- Pd₂Au₃Sn₂ (100) surface (C2/m), thickness t = 4.6 Å: PET-OMat-S (machine-learned potential) surface formation energy 0.9 J/m^2
- Au₂GaTe₃ (Cc): WC density of electronic states g(E) within roughly 0.4 eV on either side of the Fermi level 0.394 states/eV per atom
- Zn2InAl3O8 (P1): HSE06@PBE calculated largest energy gap near the Fermi level 4.133 eV, calculated energy of the lowest unoccupied state relative to the highest occupied state 4.133 eV
- Co₅Ni₇B₄ (P1): PET-OMat-S (machine-learned potential) Debye temperature from elastic constants 478.0 K
- LaSn (Cmcm), (001) surface, 6.6 Å film: r2SCAN+SOC calculated energy band gap 0.0 eV
- Co₂VSiGe (Cmcm): MS-PBEl (remark: doubtful: it includes the strain energy of another functional's geometry) E_f -0.2 eV per atom
- alpha-Ta2C (P-3m1), Sn substituting for Ta, 1 in 18: optB88-vdW density of electronic states g(E) within roughly 0.4 eV on either side of the Fermi level 0.284 states/eV per atom
- Mg₅NiZn₄ (P4/mmm): WC density of electronic states g(E) within roughly 0.2 eV on either side of the Fermi level 0.334 states/eV per atom
- EuIn4, (110) film, about 9 Å thick, with Mg for the outermost In: HISS degree of spin polarisation around E_F 4.25 %, highest spin magnetic moment among all atomic sites 7.035 μ_B
- Bi₃Te₂Se₂ (110) surface (C2/m), thickness t = 8.3 Å: PET-OMat-S (machine-learned potential) surface formation energy 0.2 J/m^2
- Ti₂Zr₂MoC₅ (R3m), scandium incorporated on the zirconium sublattice (site 1 of 2), 1 out of 8: DFT (r2SCAN) density of electronic states g(E) within roughly 0.4 eV on either side of the Fermi level 0.226 states/eV per atom
- Mg₁₃Ag₂ (P-1), cadmium incorporated on the silver sublattice, 1 out of 6: DFT (PBEsol) density of electronic states g(E) within roughly 0.4 eV on either side of the Fermi level 0.363 states/eV per atom
- SiSe₂ (P2₁/c), sulfur incorporated on the selenium sublattice (site 3 of 4), 1 out of 32: DD-r2SCANH calculated largest energy gap near the Fermi level 3.773 eV, calculated energy of the lowest unoccupied state relative to the highest occupied state 3.773 eV; vs experiment: undoped SiSe2 (phase not stated): band gap 2.4 eV
- Ba₂OHI (100) surface (C2/m), thickness t = 12.2 Å: hybrid DFT (HSE06) calculated energy band gap 4.1 eV
- NaAlP₂S₆ (Fdd2), neutral aluminum-on-sodium antisite defect, supercell of 40 atoms: DFT (r2SCAN) average outward displacement of the defect's nearest neighbors 0.026 Å, maximum host-atom displacement 0.058 Å
- FePd₅Sb (P4/mmm): AM05 density of electronic states g(E) within roughly 0.4 eV on either side of the Fermi level 0.563 states/eV per atom, highest spin magnetic moment among all atomic sites 3.342 μ_B